Calculated properties

Within DFT-PBEsol, PbTi2SnO6 in Amm2 is found to have a VRH shear modulus G of 39.74 GPa, an E_Hill of 100.4 GPa, a ν_VRH of 0.264, a polycrystalline longitudinal sound velocity of 4.328 km/s, an isotropic aggregate VS of 2.452 km/s and an elastic-constant Debye temperature TD of 345.2 K.
Pt2Cu5 in C2/c was studied in PET-OMat-S (machine-learned potential), where its VRH shear modulus G equals 44.90 GPa, its E_Hill equals 123.7 GPa, its ν_VRH equals 0.377, its polycrystalline longitudinal sound velocity equals 4.205 km/s, its isotropic aggregate VS equals 1.868 km/s and its elastic-constant Debye temperature TD equals 266.6 K.
Ba4Mg3 in I4/mmm was studied in MACE-MPA-0 (machine-learned potential), where its VRH shear modulus G equals 8.52 GPa, its E_Hill equals 21.58 GPa, its C11 equals 25.70 GPa, its C12 equals 8.76 GPa, its C13 equals 12.70 GPa and its C33 equals 19.03 GPa.
AGS (AgGaS2) in P3m1 was studied in DFT-r2SCAN, where its VRH shear modulus G equals 20.67 GPa, its E_Hill equals 57.21 GPa, its C11 equals 111.9 GPa, its C12 equals 65.86 GPa, its C13 equals 51.86 GPa and its C33 equals 184.1 GPa. In experiments on AgGaS2 (I-42d), the shear modulus is 19 GPa and the Young's modulus is 52 GPa.
YAlCO in R-3m was studied in MACE-MPA-0 (machine-learned potential), where its VRH shear modulus G equals 90.07 GPa, its E_Hill equals 226.6 GPa, its C11 equals 278.4 GPa, its C12 equals 97.97 GPa, its C13 equals 96.64 GPa and its C33 equals 263.3 GPa.
Within PET-MAD-S 1.6 (machine-learned potential), BaPtGaSn2 in I4mm is found to have a VRH shear modulus G of 33.45 GPa, an E_Hill of 85.72 GPa, a C11 of 106.2 GPa, a C12 of 34.24 GPa, a C13 of 49.59 GPa and a C33 of 111.4 GPa.
Na2AgAuTe2 in P-6m2 was studied in MACE-MPA-0 (machine-learned potential), where its VRH shear modulus G equals 9.12 GPa, its E_Hill equals 24.82 GPa, its C11 equals 80.80 GPa, its C12 equals 54.86 GPa, its C13 equals 13.07 GPa and its C33 equals 22.44 GPa.
CsRbCu2F6 in I422 was studied in DFT-r2SCAN, where its VRH shear modulus G equals 21.45 GPa, its E_Hill equals 54.28 GPa, its mixing energy relative to CsCuF3 and RbCuF3 in the I4/mcm structure equals 9.788 meV atom⁻¹, its ν_VRH equals 0.265, its polycrystalline longitudinal sound velocity equals 3.673 km/s and its isotropic aggregate VS equals 2.076 km/s.
Within DFT-PBEsol, Y4CSn2 in I4/mmm is found to have a VRH shear modulus G of 44.05 GPa, an E_Hill of 110.0 GPa, a C11 of 166.2 GPa, a C12 of 22.56 GPa, a C13 of 31.48 GPa and a C33 of 152.9 GPa.
TaNbCl6Br2 in C2 was studied in HSE06+D3, where its VRH shear modulus G equals 6.42 GPa, its E_Hill equals 16.47 GPa, its mixing energy relative to NbCl3Br and TaCl3Br in the C2/m structure equals -3.998 meV atom⁻¹ and its ν_VRH equals 0.283.
Within PET-OMAD-S (machine-learned potential), TiTaN in P3m1 is found to have a VRH shear modulus G of 99.59 GPa, an E_Hill of 259.2 GPa, a C11 of 386.5 GPa, a C12 of 120.8 GPa, a C13 of 144.2 GPa and a C33 of 366.1 GPa.
W2Pt4Ni3 in C2/m was studied in PET-OMat-S (machine-learned potential), where its VRH shear modulus G equals 99.45 GPa, its E_Hill equals 263.9 GPa, its ν_VRH equals 0.327, its polycrystalline longitudinal sound velocity equals 4.705 km/s, its isotropic aggregate VS equals 2.387 km/s and its elastic-constant Debye temperature TD equals 330.5 K.